Simulation summary

Formula	Symmetry	Case	Method	Remark	Result	expt.
Be1 Mg1 Te2	Pna2₁	-	HSE06	-	volume 28 Å³/atom	-
C3 Ca2 Hf2 O2 Zr1	I4/mmm	(001) slab, slab: large	RPBE	-	adsorption energy of CO calculated with the RPBE functional -0.18 eV	-
In15 O48 Si1 Sr1 Y15	P1	-	HSE06	-	magnetic moment 0.0 μ_B/atom	-
chalcopyrite CuAlS2	I-42d	P on S's site	r²SCAN, against HSE06's band edges	-	dopant acceptor level above the VBM 1.23 eV; energy separation between the deepest defect level and the nearest band edge 1.23 eV	-
Pd2 Pt1 Ta1	I4/mmm	-	r2SCAN	-	density 15.94 g/cm^3; signed distance to the hull of all other phases (positive above) 26 meV per atom; crystal binding energy relative to isolated atoms 6.05 eV/atom; electronic density of states at the Fermi level N(E_F) 0.37 per eV per atom	-
CaBe2(NH3)2F6	P-3	-	HSE06	-	theoretical bandgap energy 8.8 eV	-
full-Heusler Co₂TiSn	-	-	r2SCAN	-	density 8.50 g/cm^3; signed distance to the hull of all other phases (positive above) -68 meV per atom; crystal binding energy relative to isolated atoms 4.72 eV/atom; electronic density of states at the Fermi level N(E_F) 0.21 per eV per atom	density 8.49 g/cm³ (AlCu2Mn type, X-ray density)
O5 V2	P4/nmm	(102) slab	r2SCAN	-	surface energy γ 0.2 J/m²	-
Lu2 S2 Se1	Immm	-	r²SCAN+rVV10	-	magnetic moment 0.0 μ_B/atom	-
Gd1 O16 V1 Zr6	P1	-	r2SCAN	the magnetic order is undecided	maximum atomic magnetic moment μ_max 6.84 Bohr magnetons; magnetic polarization J 0.28 T; min(E_non-FM) − E_FM 0.0 meV per magnetic atom	-
La12 N1 Ru36 Si23	P6̄m2	-	r2SCAN	-	density 8.33 g/cm^3; signed distance to the hull of all other phases (positive above) 135 meV per atom; crystal binding energy relative to isolated atoms 6.02 eV/atom; electronic density of states at the Fermi level N(E_F) 0.34 per eV per atom	-
Bi2 Ge1 Te5	P1̄	neutral Ge vacancy defect, Ge-rich	r²SCAN+rVV10	-	E_f 0.3 eV	-
Au2 Bi3 Ni1 Pb3	P6̄2m	-	r2SCAN	-	volume 25 Å³/atom	-
CaHfGeO5	C2/c	(100) surface	r2SCAN	-	surface energy γ 0.9 J/m²	-
O3 Sc1 Y1	R3c	-	HSE06	-	theoretical smallest direct band-gap energy E_g,dir 6.33 eV; bandgap calculated with spin–orbit coupling (SOC) 6.33 eV; density 4.72 g/cm^3; signed distance to the hull of all other phases (positive above) 42 meV per atom	O3 Sc1 Y1 (perovskite, Pnma): density 4.931 g/cm³ (from unit-cell volume); O3 Sc1 Y1 (phase not stated): band gap 5.8 eV (film, co-sputtered on Ge)
Ag2MgGeS4	I-4	S vacancy	the study of a defect in DD-RSH-CAM (with r²SCAN+rVV10's lattice and size correction)	-	DD-RSH-CAM donor ionization energy 2.28 eV; DD-RSH-CAM acceptor ionisation energy of the defect, measured from the valence band edge 2.91 eV; ΔE between deepest V_anion level and nearest band edge (DD-RSH-CAM) 0.97 eV	-
Al2V4O9	P-3c1	(01-12) surface	r2SCAN	-	VBM depth below vacuum 3.8 eV	-
Ba3 Cl1 F12 I1 Sr4	P6̄	-	r2SCAN	-	volume 18 Å³/atom	-
Co1 Mo1 O6 Sr2	C2/m	-	r²SCAN+U	-	magnetic moment 0.0 μ_B/atom	-
Ge4 Zr5	P4₁2₁2	-	r2SCAN	-	compression modulus 132 GPa	-
B3 C17	R3̄	(112̄0) slab	r2SCAN	-	surface energy γ 2.5 J/m²	-
O20 Th7 Zr3	P1̄	-	r2SCAN	-	rigidity modulus 71 GPa; modulus of elasticity 187 GPa	-
Ba2PbO3	P213	-	r2SCAN	-	E_f -2.2 eV/atom	-
O23 Si12	P2	-	r2SCAN	-	rigidity modulus 30 GPa; modulus of elasticity 67 GPa	-
Bi1 Rh1 S1	P2₁3	-	r2SCAN	-	volume 20 Å³/atom	-
NiAs-type TiAs	P63/mmc	(10-10) surface	r2SCAN	on (10−10), N next to Ti, H to As and Ti	r²SCAN barrier height ΔE‡ for dissociating adsorbed NH₃ 0.90 eV; transition-state (TS) energy for NH₃ splitting at the r2SCAN level -0.28 eV	-
MgBeSn2P4	I-4	-	r2SCAN	no self-trapped carrier was found	E_ST (hole) 0.00 eV	-
Cr2 Mo2 O12 W1	Pbcn	-	r2SCAN	-	magnetic moment 0.0 μ_B/atom	-
Ba3 Ga3 Ge2 Nb1 O14	P321	-	HSE06	-	theoretical smallest direct band-gap energy E_g,dir 5.14 eV	-
LiAlSn2F12	P-31c	-	r2SCAN	-	volume 12 Å³/atom	-
Hf1 Ru8 Si7	R3	-	r2SCAN	-	E_f -0.6 eV/atom	-
N3 Sc2 Ta1	Pnma	(203) slab	r2SCAN	-	workfunction 2.1 eV	-